Crystal	System	Theory	Remark	Result
Cl⁻ + WCl4⁺ ion-pair channel of gas-phase WCl5 under electron impact	-	ωB97M-V//ωB97X-D3(BJ)	not checked against measurements	thermochemical reaction threshold ΔE(0 K) 7.31 eV
isolated F adatom on an unsupported GaS monolayer	-	HSE06	the same atoms are lower as another defect; such sites, shapes and spins missed their lab check	total spin magnetisation (q = +1) 0.0 μB; nearest-neighbor F–Ga distance in charge state +1 1.75 Å; Bader charge of the F atom in charge state +1 -0.73 e; total spin magnetisation (q = 0) 1 μB; nearest-neighbor F–Ga distance in charge state 0 1.76 Å; vertical height of F above the outermost atomic layer of the monolayer, charge state 0 2.31 Å
reaction AlH(acac)* → Al(acac)* + H* on Mo(110)	acac: acetylacetonate	RPBE//rev-vdW-DF2	no saddle, as the path falls straight to the products	peak energy of the proposed reaction pathway with respect to the adsorbed reactant 0.19 eV
Pca2₁ Hf0.5Zr0.5O2 with 9.38% Mg on cation sites, compensated by vacancies on 4.69% of O sites	zero stress, one Zr15Hf14Mg3O61 special quasirandom structure (SQS)	r2SCAN+rVV10	-	mean qB(Mg) 1.76 e; mean qB(Hf) 2.71 e; mean qB(Zr) 2.69 e; mean qB(O) -1.37 e
[Hg(OH)3]⁻(aq)	T-shaped, singlet	ωB97M-V/SMD//B3LYP-D4 with no outer waters	-	minimum mercury–hydroxide Wiberg bond index 0.08; largest Hg–hydroxide Wiberg bond order 0.41
Ir_Pd substitutional defect in amorphous Pd78Cu6Si16	sample mean, one value per site	r²SCAN	not checked against measurements; a learned potential made the glass; sites were chosen for an easy hop of the host's atom	energy gained on bringing a Pd vacancy from far away to a neighbouring site -0.04 eV; migration barrier into a neighboring Pd vacancy 0.54 eV
N_Se in free-standing puckered monolayer GeSe	-	r2SCAN+rVV10	a lower bound, as the guest's own compounds aren't counted; not checked against measurements	neutral defect formation energy (Ge-rich, N from N2 gas) 1.59 eV; neutral defect formation energy (Se-rich, N from N2 gas) 1.76 eV
amorphous organosilicate dielectric (SiCOH) with a CH2 bridge fraction of 0.25 (model composition Si32C16O48H32)	reaction Si-O + HF → Si-F + H-O of one molecule with one Si-O bond, at one 1.62 Å bond picked for a low product, with the attacked Si bonded to 4 O, and the leaving O to 2 Si at an angle of 162° to the bond, before the molecule comes	r2SCAN+rVV10	the glass is a bond-switching model	Bader charge on Si at the site of attack 3.28 e; net Bader charge on the departing O -1.64 e
gaseous Si(CH2tBu)Cl3	name: trichloro(neopentyl)silane	ωB97M-V//ωB97X-D3(BJ)	not checked against measurements	vertical ionization energy 10.67 eV; ionization energy (adiabatic) 9.81 eV; vertical detachment energy of the anion 2.45 eV
reaction CH3C(CH)CC(CH)CH3* + O* → CH3C(C)CC(CH)CH3* + OH* on the Ru(10-11) surface	-	r2SCAN+rVV10//rev-vdW-DF2	the same calculation in rev-vdW-DF2 missed its lab check; close to its periodic image, so may depend on the cell's size	ΔE‡ from the separately adsorbed reactants 1.42 eV
non-crystalline SiO2 with 4.1 surface OH groups per square nanometer	dimethylbis(methylcyclopentadienyl)hafnium adsorbed on a full inhibitor layer of bis(dimethylamino)dimethylsilane (bound by SiMe2(NMe2)2 + H* → SiC4H12N* + C2H7N; 2.1 per nm²), 1.45 nm² supercell	rev-vdW-DF2//r2SCAN+rVV10	not checked against measurements; one patch of a glass that a learned potential made; the slab has a lower form	molecular ΔE_ads (negative for binding) -0.82 eV
adsorbed SiCl on the Si-terminated (011) facet of IrSi (axes chosen so that b < a < c)	-	rev-vdW-DF2	-	net Bader charge of the adsorbate 0.61 e; work-function difference between the surface with and without the adsorbate, one adsorbate per 1.57 nm² 0.05 eV; largest harmonic frequency of the adsorbed species 547 cm⁻¹